DFT results

Compound, Symmetry, Theory, m*_DOS (electrons) [mₑ], Effective density of states in the conduction band at room temperature [per cm³], ΔE to next CB [eV], Effective mass (holes) [mₑ], Effective hole mass for density of states calculations [mₑ], Nv at room temperature [per cm³]
CaZrO₃, R3c, DFT (r2SCAN), 5.4, 3.1e+20, 0.07, 3.9, 12, 1e+21